| Crystal | Space group | System | Theory | Remark | Result |
|---|---|---|---|---|---|
| ordered Zr0.8Ti0.2Mg | #123 | - | r2SCAN | - | E_form 0.11 eV atom⁻¹ |
| C6H6N2O4S | #9 | +1.5% shear strain between [001] and [010] | r²SCAN+D3(BJ) | doubtful | average electron effective mass 5.46 mₑ |
| C3Hf5TaV | #156 | - | r2SCAN | - | E_form -0.52 eV atom⁻¹ |
| Ge3V5 | #193 | +2% uniaxial strain along [1-100], other dimensions held | r2SCAN | doubtful | average distance from each atom to its closest neighbor 2.490 Å; shortest center-to-vertex distance in the Ge coordination polyhedron 2.490 Å; maximum distance from Ge to its first-shell neighbors 2.979 Å |